{"formula": "rutile germanium dioxide", "case": "(F_O–V_O) defect complex", "xc": "r2SCAN meta-GGA", "(3+/+) level relative to the valence band maximum [eV]": 1.16, "(+/0) level relative to the valence band maximum [eV]": 2.75}
{"formula": "wurtzite indium antimonide", "xc": "r2SCAN+rVV10 with HSE06 band edges", "p-type doping limit above the VBM [eV]": -0.77, "depth of the n-type pinning level below E_C [eV]": -0.72}